Calculated properties

Crystal & Space group & Method & Remark & Energy of mixing from CdSnAs2 and CdGeAs2 in the I-42d structure [meV/atom] \\
\hline
Cd$_2$SnGeAs$_4$ & No. 5 & Hartree-Fock & doubtful: it includes the strain energy of another functional's geometry & 3.726 \\